Calculated properties

formula, symmetry, method, result
CaZrSe2, R-3m, r2SCAN, solar absorptance αs (flat surface) 49 %; plasmonic quality factor −ε1/ε2 at 633 nm 0.19; 633 nm reflectivity 50 %; visible light transmittance of a 10 nm thick film 51 %
MgAl2, I4_1/amd, r2SCAN, solar absorptance αs (flat surface) 13 %; plasmonic quality factor −ε1/ε2 at 300 nm 4.12; 300 nm reflectivity 88 %; daylight transmittance at a film thickness of 10 nm 10 %